## scheelite-type yttrium orthovanadate [I4₁/a, #88], Liᵢ
r2SCAN meta-GGA results
binding energy of a single interstitial Li atom: 0.77 eV
insertion voltage for a single Li atom: 0.77 V
relaxation volume of one Li interstitial: 4.4 Å^3
total magnetic moment of the cell with one extra Li atom relative to the pristine cell: 1 μB

## Mg3ZnTe4 [P-43m], interstitial Li
r²SCAN+rVV10 results
remark: with one Zn atom pushed out of its site, with the framework broken
binding energy of a single interstitial Li atom: -0.40 eV

## ordered Zr₀.₅Ti₂.₅N₂ [C2/m, #12], Liᵢ
r2SCAN meta-GGA results
binding energy of a single interstitial Li atom: -2.78 eV
insertion voltage for a single Li atom: -2.78 V
relaxation volume of one Li interstitial: 7.6 Å^3
total magnetic moment of the cell with one extra Li atom relative to the pristine cell: 0.00 μB

## Ba2SrB18 [P4/mmm], interstitial Li
r2SCAN meta-GGA results
binding energy of a single interstitial Li atom: -0.69 eV
insertion voltage for a single Li atom: -0.69 V
relaxation volume of one Li interstitial: 3.1 Å^3
total magnetic moment of the cell with one extra Li atom relative to the pristine cell: 0.00 μB

## bixbyite indium oxide, Liᵢ
r2SCAN meta-GGA results
remark: may include the filling of a band
binding energy of a single interstitial Li atom: 0.77 eV
insertion voltage for a single Li atom: 0.77 V

## ScTaN₂ [P6₃/mmc, #194], Liᵢ
r2SCAN meta-GGA results
binding energy of a single interstitial Li atom: -5.05 eV
insertion voltage for a single Li atom: -5.05 V
relaxation volume of one Li interstitial: 6.6 Å^3
total magnetic moment of the cell with one extra Li atom relative to the pristine cell: 0.00 μB

## Nb₈Ni₂PdSb₄ [I-42m, #121], Liᵢ
r2SCAN meta-GGA results
binding energy of a single interstitial Li atom: 0.73 eV
insertion voltage for a single Li atom: 0.73 V
relaxation volume of one Li interstitial: 5.6 Å^3
total magnetic moment of the cell with one extra Li atom relative to the pristine cell: 0.00 μB

## Sc₆N₅ [C2/m, #12], Liᵢ
r2SCAN meta-GGA results
binding energy of a single interstitial Li atom: -2.89 eV
insertion voltage for a single Li atom: -2.89 V
relaxation volume of one Li interstitial: 8.5 Å^3
total magnetic moment of the cell with one extra Li atom relative to the pristine cell: 0.00 μB

## Hf12ZrN7 [R-3], interstitial Li
r2SCAN meta-GGA results
binding energy of a single interstitial Li atom: -2.97 eV
insertion voltage for a single Li atom: -2.97 V
relaxation volume of one Li interstitial: 11.1 Å^3
total magnetic moment of the cell with one extra Li atom relative to the pristine cell: 0.00 μB

## Ca₂Nd₂FeNb₃O₁₄ [P2/c, #13], Liᵢ
r²SCAN+U results
remark: 4f moments left out
binding energy of a single interstitial Li atom: 1.05 eV
insertion voltage for a single Li atom: 1.05 V
relaxation volume of one Li interstitial: 7.3 Å^3
total magnetic moment of the cell with one extra Li atom relative to the pristine cell: 1 μB

## GdGaO3 [Pnma], interstitial Li
r2SCAN meta-GGA results
binding energy of a single interstitial Li atom: -2.44 eV
insertion voltage for a single Li atom: -2.44 V
relaxation volume of one Li interstitial: 12.7 Å^3
total magnetic moment of the cell with one extra Li atom relative to the pristine cell: 0.01 μB

## Gd₂W₄O₁₅ [P2₁/c, #14], Liᵢ
r2SCAN meta-GGA results
binding energy of a single interstitial Li atom: 0.93 eV
insertion voltage for a single Li atom: 0.93 V
relaxation volume of one Li interstitial: -3.0 Å^3
total magnetic moment of the cell with one extra Li atom relative to the pristine cell: 1 μB